Simulation summary

## TaW$_2$Nb in Pm
PET-OMAD-S (machine-learned potential) results
remark: without LO-TO splitting
top optical phonon: 217 cm⁻¹

## LiHfRhGe in F$\bar{4}$3m
PET-MAD-S 1.6 (machine-learned potential) results
volume: 15.0 Å³ per atom